DFT results

amorphous In-Ga-Zn oxide (In:Ga:Zn = 3:1:1), In atom (neighbours O at 2.02, 2.03, 2.09 and 2.16 Å; nearest metal In at 3.23 Å; 2.1 Å from the defect) at an O vacancy (charge +2; the missing O was bonded to 3 In; nearest metals In at 2.1 Å, In at 2.2 Å, In at 2.3 Å, In at 3.2 Å and In at 3.3 Å) | DFT-r2SCAN (remark: such values missed their lab check, which had only other elements; a learned potential made the glass) | ¹¹⁵In NQCC (C_Q) 314 MHz | electric field gradient asymmetry parameter 0.68
amorphous oxide with a metal composition of In:Ga:Zn = 4:1:1, In atom (neighbours O at 2.07, 2.07, 2.13, 2.16 and 2.42 Å; nearest metal In at 3.31 Å; 2.84 Å from the defect) at interstitial H (charge +1; as a hydroxyl; nearest metals In at 2.7 Å, In at 2.7 Å, In at 2.8 Å, In at 3.0 Å and In at 3.1 Å) | DFT-r2SCAN (remark: such values missed their lab check, which had only other elements; a learned potential made the glass; the structure isn't a minimum in HSE06; includes a lasting rearrangement of the glass) | ¹¹⁵In NQCC (C_Q) 206 MHz | electric field gradient asymmetry parameter 0.87
amorphous oxide with a metal composition of In:Ga:Zn = 2:3:1, In atom (bonded to 6 O at 2.10 to 2.49 Å), defect-free, melt-quenched sample 1 | LAK on r²SCAN geometries (remark: such values missed their lab check, which had only other elements; a learned potential made the glass) | ¹¹⁵In NQCC (C_Q) -181 MHz
low-density a-InGaZnO4 model with ρ = 5.53 g·cm⁻³, In atom (bonded to 4 O; to 5 O without the defect; 2.57 Å from the defect) at an O vacancy (charge +2; the missing O was bonded to 3 In and 1 Ga; nearest metals In at 1.7 Å, Ga at 2.5 Å, In at 2.5 Å, In at 2.6 Å and Zn at 3.0 Å) | HSE06 on r²SCAN geometries (remark: such values missed their lab check, which had only other elements; a learned potential made the glass; includes a lasting rearrangement of the glass) | ¹¹⁵In NQCC (C_Q) 241 MHz
amorphous In-Ga-Zn oxide (In:Ga:Zn = 1:1:4), In atom (bonded to 5 O at 2.07 to 2.22 Å), defect-free, quenched sample 2 | LAK on r²SCAN geometries (remark: such values missed their lab check, which had only other elements; a learned potential made the glass) | ¹¹⁵In NQCC (C_Q) 195 MHz
amorphous oxide with a metal composition of In:Ga:Zn = 3:1:2, In atom (bonded to 6 O; 3.69 Å from the defect) at interstitial H (charge -1; as H on metal; nearest metals In at 1.7 Å, In at 3.1 Å, In at 3.3 Å, Ga at 3.6 Å and Zn at 3.7 Å) | LAK on r²SCAN geometries (remark: such values missed their lab check, which had only other elements; a learned potential made the glass; usually not the lowest form at this charge) | ¹¹⁵In NQCC (C_Q) 222 MHz
a-InGaO (In:Ga = 3:1), In atom (bonded to 5 O; 3.69 Å from the defect) at an O vacancy (charge +2; the missing O was bonded to 2 In and 2 Ga; nearest metals In at 2.2 Å, Ga at 2.4 Å, In at 2.5 Å, Ga at 2.6 Å and Ga at 3.4 Å) | HSE06 on r²SCAN geometries (remark: such values missed their lab check, which had only other elements; a learned potential made the glass; includes a lasting rearrangement of the glass; the sign means little, as η is near 1) | ¹¹⁵In NQCC (C_Q) 193 MHz
amorphous oxide with a metal composition of In:Ga:Zn = 10:1:1, In atom (bonded to 6 O; to 5 O without the defect; 3.76 Å from the defect) at interstitial H (charge -1; as a hydroxyl; nearest metals In at 2.6 Å, In at 2.6 Å, In at 2.8 Å, In at 2.9 Å and In at 3.0 Å) | HSE06 on r²SCAN geometries (remark: such values missed their lab check, which had only other elements; a learned potential made the glass; it may ionize in a larger cell; metals trap two of the electrons, and in HSE06 such forms are almost never as stable as charge +1; includes a lasting rearrangement of the glass) | ¹¹⁵In NQCC (C_Q) 113 MHz
amorphous In-Zn oxide (In:Zn = 5:1), In atom (bonded to 5 O at 2.07 to 2.24 Å), defect-free, quenched sample 2 | LAK on r²SCAN geometries (remark: such values missed their lab check, which had only other elements; a learned potential made the glass) | ¹¹⁵In NQCC (C_Q) 375 MHz
a-InGaO (In:Ga = 2:1), In atom (bonded to 5 O; 2.97 Å from the defect) at an O vacancy holding one H (charge +1; as H on metal; the missing O was bonded to 1 In and 2 Ga; nearest metals Ga at 2.1 Å, Ga at 2.5 Å, In at 3.1 Å, Ga at 3.2 Å and Ga at 3.6 Å) | HSE06 on r²SCAN geometries (remark: such values missed their lab check, which had only other elements; a learned potential made the glass) | ¹¹⁵In NQCC (C_Q) 276 MHz
amorphous In2O3, In atom (bonded to 6 O at 2.07 to 2.28 Å), defect-free, quenched sample 4 | HSE06 on r²SCAN geometries (remark: such values missed their lab check, which had only other elements; a learned potential made the glass) | ¹¹⁵In NQCC (C_Q) -201 MHz
a-InZnO (In:Zn = 1:3), In atom (bonded to 6 O; 2.72 Å from the defect) at interstitial H (charge -1; as a hydroxyl; nearest metals Zn at 2.6 Å, In at 2.7 Å, In at 2.8 Å, Zn at 2.9 Å and Zn at 2.9 Å) | DFT-r2SCAN (remark: such values missed their lab check, which had only other elements; a learned potential made the glass; it may ionize in a larger cell; metals trap two of the electrons, and in HSE06 such forms are almost never as stable as charge +1) | ¹¹⁵In NQCC (C_Q) 305 MHz | electric field gradient asymmetry parameter 0.41
amorphous In-Ga-Zn oxide (In:Ga:Zn = 1:4:1), In atom (bonded to 6 O; 2.23 Å from the defect) at an O vacancy (charge 0; the missing O was bonded to 1 In and 2 Ga; nearest metals Ga at 1.3 Å, Ga at 1.6 Å, In at 2.2 Å, In at 3.4 Å and Ga at 3.4 Å) | LAK on r²SCAN geometries (remark: such values missed their lab check, which had only other elements; a learned potential made the glass) | ¹¹⁵In NQCC (C_Q) 185 MHz
amorphous oxide with a metal composition of In:Ga:Zn = 4:2:3, In atom (bonded to 6 O at 2.08 to 2.37 Å), defect-free, melt-quenched sample 3 | LAK on r²SCAN geometries (remark: such values missed their lab check, which had only other elements; a learned potential made the glass) | ¹¹⁵In NQCC (C_Q) -177 MHz
a-InZnO (In:Zn = 1:2), In atom (bonded to 5 O; to 6 O without the defect; 2.56 Å from the defect) at an O vacancy (charge +2; the missing O was bonded to 2 In and 2 Zn; nearest metals In at 2.2 Å, Zn at 2.3 Å, Zn at 2.4 Å, In at 2.6 Å and Zn at 3.4 Å) | LAK on r²SCAN geometries (remark: such values missed their lab check, which had only other elements; a learned potential made the glass; includes a lasting rearrangement of the glass) | ¹¹⁵In NQCC (C_Q) -217 MHz
amorphous oxide with a metal composition of In:Ga:Zn = 2:1:2, In atom (bonded to 5 O at 2.04 to 2.36 Å), defect-free, melt-quenched sample 3 | r²SCAN with semicore states (remark: such values missed their lab check, which had only other elements; a learned potential made the glass) | ¹¹⁵In NQCC (C_Q) -206 MHz
amorphous In-Ga-Zn oxide (In:Ga:Zn = 5:1:6), In atom (bonded to 7 O; 3.91 Å from the defect) at an O vacancy holding one H (charge +1; as H on metal; the missing O was bonded to 1 In and 3 Zn; nearest metals Zn at 1.8 Å, In at 2.1 Å, Zn at 2.4 Å, Zn at 2.4 Å and In at 3.6 Å) | DFT-r2SCAN (remark: such values missed their lab check, which had only other elements; a learned potential made the glass) | ¹¹⁵In NQCC (C_Q) 209 MHz | electric field gradient asymmetry parameter 0.24
amorphous oxide with a metal composition of In:Ga:Zn = 2:1:3, In atom (bonded to 6 O; 2.93 Å from the defect) at interstitial H (charge -1; as H on metal; nearest metals In at 1.8 Å, In at 2.5 Å, In at 2.9 Å, In at 3.2 Å and Zn at 3.3 Å) | HSE06 on r²SCAN geometries (remark: such values missed their lab check, which had only other elements; a learned potential made the glass; usually not the lowest form at this charge) | ¹¹⁵In NQCC (C_Q) -105 MHz
amorphous oxide with a metal composition of In:Ga:Zn = 5:1:3, In atom (with a share of the trapped electrons; neighbours O at 2.10, 2.17, 2.18, 2.41 and 2.41 Å; nearest metal In at 3.04 Å; 2.58 Å from the defect) at an O vacancy holding one H (charge -1; as H on metal; the missing O was bonded to 3 In and 1 Zn; nearest metals In at 1.7 Å, Zn at 2.1 Å, In at 2.5 Å, In at 2.6 Å and In at 3.4 Å) | LAK on r²SCAN geometries (remark: such values missed their lab check, which had only other elements; a learned potential made the glass; it may ionize in a larger cell; metals trap two of the electrons, and in HSE06 such forms are almost never as stable as charge +1) | ¹¹⁵In NQCC (C_Q) -213 MHz | electric field gradient asymmetry parameter 0.63
amorphous In-Ga oxide (In:Ga = 1:5), In atom (bonded to 5 O at 2.04 to 2.16 Å), defect-free, quenched sample 2 | HSE06 on r²SCAN geometries (remark: such values missed their lab check, which had only other elements; a learned potential made the glass) | ¹¹⁵In NQCC (C_Q) 300 MHz
amorphous In-Ga oxide (In:Ga = 1:1), In atom (bonded to 6 O; 2.75 Å from the defect) at an O vacancy holding one H (charge +1; as H on metal; the missing O was bonded to 3 In and 1 Ga; nearest metals Ga at 1.9 Å, In at 2.2 Å, In at 2.5 Å, In at 2.8 Å and In at 3.2 Å) | DFT-r2SCAN (remark: such values missed their lab check, which had only other elements; a learned potential made the glass) | ¹¹⁵In NQCC (C_Q) -187 MHz | electric field gradient asymmetry parameter 0.51
amorphous oxide with a metal composition of In:Ga:Zn = 1:1:2, In atom (bonded to 5 O at 2.05 to 2.26 Å), defect-free, melt-quenched sample 6 | HSE06 on r²SCAN geometries (remark: such values missed their lab check, which had only other elements; a learned potential made the glass) | ¹¹⁵In NQCC (C_Q) -202 MHz